Simulation summary

When the (110) facet of W₄Ag (I4/mmm, tetragonal) (6.8 Å thin film) is calculated with PBEsol, the WF is 5.04 eV.

When a slab model of the (110) surface of MgSc₂Al (thickness of about 7 Å, with substitution of the outermost Mg by Cd) is calculated with PBE, the WF is 4.00 eV.

We ran PBE on the (10-10) surface of LiAg (R-3m) (4.2 Å film) and found that its WF is 3.60 eV.

We ran PBEsol on the point defect Te_Se in a sheet of NbSSe (substitution level 1/12) (remark: doubtful) and found that its WF is 5.58 eV.

We ran LDA on a sheet of TaWSe4 (C2/m) (1 layer) and found that its WF is 5.75 eV.

When a slab model of the (100) surface of NiSb₂ (thickness of about 10 Å, with substitution of the outermost Sb by Pb) is calculated with PBE, the WF is 3.99 eV.

We ran PBE+D3(BJ) on a free-standing 2D crystal of ordered W₀.₅Mo₀.₅Te₂ (Pmn2₁, orthorhombic) (2 layers thick) and found that its WF is 4.40 eV.

When the (112̄0) facet of AlTaCSi (R3m, rhombohedral) (4.6 Å thin film) is calculated with PBE, the WF is 4.05 eV.